{"compound": "threefold F beside Y in HfO2, 2 nm on 1.15 nm of SiO2 with a dipole of +0.2 V", "method": "HSE06 trap levels in multiphonon rate equations with Poisson's equation", "common logarithm of the drift in threshold voltage in mV": -0.911}